tetragonal LiY₂Cu₂ [P4/mbm, no. 127], at p = 8 GPa; r²SCAN+rVV10; average volume per atom 18.9 Å³/atom